Calculated properties

| Formula | Symmetry | System | Functional | Remark | Result |
|---|---|---|---|---|---|
| gaseous AlMe2(OCH2CF3) | - | name: dimethyl(2,2,2-trifluoroethoxo)aluminium | ωB97M-V//ωB97X-D3(BJ) | - | C 2p share of the orbital emptied by vertical ionization 68 %; O 2p share of the orbital emptied by vertical ionization 13 %; Al 3p share of the orbital emptied by vertical ionization 6 %; H 1s share of the orbital emptied by vertical ionization 6 %; C 2s share of the orbital emptied by vertical ionization 4 %; root-mean-square radius of the orbital emptied by vertical ionization 2.0 Å |
| antipolar orthorhombic (Pbca) ZrO2 with Yb on 12.5% of the cation sites and compensating vacancies on 3.12% of the O sites | - | stress-free, one quasi-random Zr28Yb4O62 cell | HSE06 on r²SCAN+rVV10 geometries | not checked against measurements; 4f levels left out | highest filled level relative to the polar Pca21 phase's (aligned at the anions) -0.10 eV; lowest empty level relative to the polar Pca21 phase's (aligned at the anions) 0.03 eV |
| a vacancy of O at the 180° domain wall on (100) in polar orthorhombic (Pca21) Hf0.5Zr0.5O2 | - | with the tetragonal pattern reversed and the polar layers in register, cations ordered in planes that alternate along c, charge +2, defect at (0.25, 0.75, 0.25) of the non-polar parent's cell, 3-fold O site, one defect per 51 Å² of wall | r²SCAN+rVV10 | not checked against measurements; the wall slides freely from some places; the wall is held partway through a step, so it depends on the defects' spacing; uncorrected for its images' field, which can attract the wall | binding energy to the wall (positive if they attract) 1.082 eV |
| dissociation of adsorbed AlCl2 into AlCl* and Cl* on Al-terminated Al3Ti(110) | - | - | optB88-vdW//rev-vdW-DF2 | the same calculation in rev-vdW-DF2 missed its lab check | activation barrier from the adsorbed reactant 0.36 eV |
| layered hexagonal AlN co-doped with 25 cat% Mg and 12.5 cat% Ta, held flat | - | clamped to the wurtzite phase's (0001) plane at +2% biaxial strain, one quasi-random Al30Mg12Ta6N48 cell | r²SCAN | not checked against measurements | lattice constant a 3.286 Å; lattice constant c 4.383 Å |
| a-HfO2 (6.7 OH/nm²) | - | C atom (bonded to 2 H, O and C; one of 4 alike) of intact adsorbed Si(OEt)4, coverage 0.84 per nm² | r²SCAN+rVV10 | one small patch, and a learned potential made the glass; a bond of the surface opens | bond length C-H 1.09 Å; bond length C-O 1.45 Å; bond length C-C 1.51 Å; height above the adsorbate-free surface's top heavy atom 0.8 Å |
| elementary step Al(CH3)2* + * → Al(CH3)* + CH3* on Mo(111) | - | - | optB88-vdW//rev-vdW-DF2 | the same calculation in rev-vdW-DF2 missed its lab check | activation barrier from the adsorbed reactant 0.39 eV |
| w-Al0.75Sc0.25N:Y with Y at 8.33% of cation sites | - | (0001) film at 0% biaxial strain, one quasi-random Al32Sc12Y4N48 cell, single domain | r²SCAN+rVV10 | not checked against measurements | piezoelectric constant e33 2.38 C/m²; piezoelectric constant e31 -0.74 C/m²; piezoelectric constant e15 -0.31 C/m²; piezoelectric constant e31,f of a clamped film -2.10 C/m² |
| amorphous InGaZnO4 (cooled at 270 K/ps) | - | O atom (of a hydroxyl; neighbours Zn at 2.09 Å (which has 4 O), In at 2.18 Å (5 O), In at 2.23 Å (5 O); H at 1.027 Å; 1.03 Å from the defect) at interstitial H (charge +1; as a hydroxyl; nearest metals In at 2.4 Å, In at 2.6 Å, Zn at 2.8 Å, Zn at 2.8 Å and Ga at 2.8 Å) | LAK ΔSCF on r²SCAN geometries | a learned potential made the glass; without the cell's charged background, about 0.2 eV higher per unit of positive charge | core-level O 1s binding-energy shift (relative to its element's mean in the defect-free film) 1.37 eV |
| CuAu-type InGaAs2 | - | substitutional platinum impurity at the gallium site, net spin 1 μB at charge 0 and 0 μB at charge -1 | HSE | such energies were too low in their lab check | vertical photoionization energy (electron release from charge -1) 0.30 eV; vertical emission energy if radiative (hole capture at charge -1) 0.33 eV |
| isolated slab with 2 metal-atom layers built from bulk antipolar Pbca ZrO2 in the (001) orientation | - | indexed on a 10.1 × 5.3 × 5.1 Å cell, bare | r²SCAN on r²SCAN+rVV10 geometries | not checked against measurements | energy of the crystal that it was cut from relative to the bulk monoclinic (P21/c) phase 39.8 meV per cation |
| monoclinic P21/c Hf0.5Zr0.5O2 with 12.5% cation-site Ga doping and 3.12% of O sites vacant for charge compensation | - | stress-free, one quasi-random Hf14Zr14Ga4O62 cell | r²SCAN+rVV10 | - | mean static permittivity (at fixed strain) 17.8; lowest principal static permittivity (at fixed strain) 15.6; middle principal static permittivity (at fixed strain) 18.1; highest principal static permittivity (at fixed strain) 19.8 |
| amorphous In-Ga-O with In:Ga = 1:1 | - | In atom (bonded to 5 O; 3.92 Å from the defect) at an O vacancy holding one H (charge +1; as H on metal; the missing O was bonded to 1 In and 3 Ga; nearest metals Ga at 1.8 Å, In at 2.0 Å, Ga at 2.5 Å, Ga at 2.7 Å and Ga at 3.0 Å) | LAK on r²SCAN geometries | such values missed their lab check, which had only other elements; a learned potential made the glass | quadrupole coupling C_Q of ¹¹⁵In 312 MHz |
| Rh vacancy on CsCl-structured RhAl(111) with Al termination | - | ideal cut, lowest-energy termination | GGA-PBEsol | not checked against measurements; this ideal face wouldn't be stable in equilibrium | effective formation energy (against the bulk, stoichiometric crystal at 300 °C) 0.63 eV |
| the gas-phase reaction MoCl5 + Si(OH)(OSiH3)3 → Mo(OH)Cl4 + SiCl(OSiH3)3 | - | second reactant: a molecular model of a lone silanol; surface modeled: silica | transition-state theory with Eckart tunneling on ωB97M-V//ωB97X-D3(BJ) | not checked against measurements | log10 of the rate constant in cm³ molecule⁻¹ s⁻¹ (100 °C, high-pressure limit) -23.5; log10 of the rate constant in cm³ molecule⁻¹ s⁻¹ (200 °C, high-pressure limit) -22.3; log10 of the rate constant in cm³ molecule⁻¹ s⁻¹ (300 °C, high-pressure limit) -21.5; log10 of the rate constant in cm³ molecule⁻¹ s⁻¹ (400 °C, high-pressure limit) -20.9 |
| Al | Fm-3m, no. 225 | in tension along [111], other stresses relaxed | r²SCAN | - | strain energy (at 15% tensile strain) 95.3 meV/atom |
| the gas-phase dissociation PtO(OH)2⁺ → Pt(OH)2⁺ + O | - | - | ωB97M-V//ωB97X-D3(BJ) | not checked against measurements; a ground state's spin is unsure | dissociation energy at 0 K 3.00 eV |
| isolated neutral P–Ni diatomic system | - | lowest electronic state found, spin-unrestricted | scalar-relativistic r²SCAN | - | net number of unpaired spins (0.2 Å apart) 1; net number of unpaired spins (0.25 Å apart) 1; net number of unpaired spins (0.3 Å apart) 1; net number of unpaired spins (0.4 Å apart) 1; net number of unpaired spins (0.45 Å apart) 1; net number of unpaired spins (0.5 Å apart) 1 |
| non-crystalline Al2O3 layer over a non-crystalline InGa3Zn2O8 underlayer | - | O atom (bonded to 2 Ga at 1.91 to 1.93 Å and 1 Zn at 1.98 Å; 4.2 Å into the amorphous InGa3Zn2O8 from the interface) in a stack | r²SCAN ΔSCF on HSE06 geometries | atoms' shifts narrowly missed their lab check; one small model of the interface | core-level O 1s binding-energy shift (relative to the mean line inside the amorphous InGa3Zn2O8) 0.78 eV |
| zinc-blende SiGe | - | interstitial iron atom, an ordered alloy, charge +1, spin 3/2, about C3v symmetry, nucleus: Ge with 4 Si at 2.40 to 2.44 Å and 1 Fe at 2.84 Å, 2.84 Å from the atom with the most spin, mean of 3 alike | HSE | the isotropic part lacks core polarization | isotropic ⁷³Ge hyperfine coupling a -2.75 MHz; axial ⁷³Ge hyperfine coupling b (A∥ = a + 2b) 0.23 MHz |
| cubic diamond (C) | - | gadolinium on a lattice site, charge -1, no free-carrier scattering, 1e20 defects/cm³ | HSE06 (partly with r²SCAN force constants) + T-matrix and Boltzmann transport | the same calculation in r2SCAN missed its lab check on dopants that give free carriers; from a small supercell, whose images affect the defect strongly | mean phonon-defect scattering rate from the mass change alone (4 THz) 14 ns⁻¹; mean phonon-defect scattering rate from the mass change alone (6 THz) 570 ns⁻¹; mean phonon-defect scattering rate from the mass change alone (8 THz) 440 ns⁻¹; mean phonon-defect scattering rate from the mass change alone (12 THz) 86 ns⁻¹; mean phonon-defect scattering rate from the mass change alone (16 THz) 57 ns⁻¹; mean phonon-defect scattering rate from the mass change alone (24 THz) 75 ns⁻¹ |
| layered hexagonal AlN co-doped with 33.3 cat% Mg and 16.7 cat% Ta, held flat | - | stress-free, one quasi-random Al24Mg16Ta8N48 cell | r²SCAN+rVV10 | - | effective coordination number of N 4.6; mean bond length of N 2.014 Å |
| gas-phase dissociative ionization e⁻ + SiMe(NH2)2 → Si(NH2)2 + CH3⁺ + 2 e⁻ | - | - | B2GP-PLYP-D3(BJ)//ωB97X-D3(BJ) | not checked against measurements | thermochemical threshold energy at 0 K 11.39 eV |
| isolated neutral Sc–Lu diatomic system | - | lowest electronic state found, spin-unrestricted | scalar-relativistic r²SCAN | - | expectation value of S² (1.3 Å apart) 6.01; expectation value of S² (1.4 Å apart) 6.01; expectation value of S² (1.5 Å apart) 6.01; expectation value of S² (1.6 Å apart) 6.02; expectation value of S² (1.8 Å apart) 6.02; expectation value of S² (2 Å apart) 6.05 |
| bixbyite In2O3 | Ia-3 | F on O's site next to interstitial F, charge 0, atom: In with 5 O at 2.14 to 2.25 Å and 2 F at 2.17 to 2.20 Å, 2.2 Å from the defect | HSE06 ΔSCF on r²SCAN geometries | such values missed their lab check, which had only other elements | core-level In 3d binding-energy shift (relative to the same site in the perfect crystal) 0.13 eV; core-level In 3d binding-energy shift (relative to the mean over In's sites in the perfect crystal) 0.14 eV |
| clean (111) surface of copper | - | reaction [CH3S]* + HfCl4 → Cl* + [CH3S]HfCl3 at a full inhibitor layer of methanethiol (bound by MeSH → CH3S* + ½ H2; 6.1 per nm²), less one molecule per cell,, 1.48 nm² cell, gas at 10 Pa | transition-state theory on r²SCAN+rVV10 | not checked against measurements; no saddle was found; the products lie above the transition state; with estimated vibrations | log10 of the reaction probability per collision (250 °C) -4.5 |
| Cd-doped InAs (F-43m, 6.6×10²⁰ cm⁻³, 3.7% of In sites substituted) | - | periodic array of neutral dopants, at the undoped r2SCAN+rVV10 lattice, no spin-orbit coupling | HSE06 on r²SCAN geometries | this method missed its lab check | calculated change in the band gap on doping (between the host-like band edges) -0.034 eV |
| reaction Ir(cod)* → Ir* + cod* on Ir(211) | - | cod: 1,5-cyclooctadiene | harmonic transition-state theory on optB88-vdW//rev-vdW-DF2 | the same calculation in rev-vdW-DF2 missed its lab check on barriers; only an estimate, as no saddle converged | log10 of the forward rate constant in s⁻¹ (200 °C) -0.2; log10 of the forward rate constant in s⁻¹ (300 °C) 2.1; log10 of the forward rate constant in s⁻¹ (400 °C) 3.7; log10 of the backward rate constant in s⁻¹ (300 °C, per site at unit coverages) 3.8 |
| gas-phase dissociative ionization e⁻ + GeH(NMe2)2 → Ge(NMe2)2 + H⁺ + 2 e⁻ | - | - | r²SCAN-D4//ωB97X-D3(BJ) | not checked against measurements | thermochemical threshold energy at 0 K 15.05 eV |
| Si(nPr)(OMe)3 adsorbed on bare Co(0001) | - | coverage 0.68 per nm², intact | rev-vdW-DF2 | the same calculation in r2SCAN+rVV10 missed its lab check | adsorption energy (negative if bound) -1.18 eV |
| 3L-MoS2 with AbA/BaB/AbA stacking order | - | sites lettered from the bottom, anions in capitals | DFT-LDA | not checked against measurements | valence band maximum relative to the vacuum above -5.524 eV; conduction band minimum relative to the vacuum above -4.574 eV |
| free-standing θ-Al2O3(010) slab (C2/m) with 5 cation layers | - | indexed on a 11.8 × 2.9 × 5.6 Å cell, bare | r²SCAN+rVV10 | the same calculation in HSE06 missed its lab check; it may have no barrier to the lower form; only metastable; the k-mesh can miss a band edge | ionisation energy (from the bulk band edge, face with the higher vacuum level) 8.32 eV; ionisation energy (from the bulk band edge, face with the lower vacuum level) 7.39 eV |